Simulation summary

rev-vdW-DF2 gives the reaction TiBr4* + H* → TiBr3* + HBr* on Al-terminated γ-TiAl(110) precovered with 8.8 H per nm² (supercell area of 1.37 nm²) (remark: this method missed its lab check on clean surfaces' barriers; the layer rearranges into a higher form than its reference, and a lower one may exist; the path's real top is probably higher; only an estimate, as no saddle converged; the clean surface's value is doubtful) an energy of the transition state less that on the clean surface, both relative to the gas of 0.87 eV.